Simulation summary

MgO, Mg vacancy neighboring B replacing Mg, charge 0, spin 1/2, about Cs symmetry, nucleus: Mg with 6 O at 2.00 to 2.23 Å, 2.23 Å from the atom with the most spin by r2SCAN on HSE06 geometries (remark: HSE06, which gave the structure, may spread the hole too far; the isotropic part lacks core polarization) => A_iso(²⁵Mg) 4.48 MHz, ²⁵Mg axial hyperfine parameter b (A∥ = a + 2b) -0.55 MHz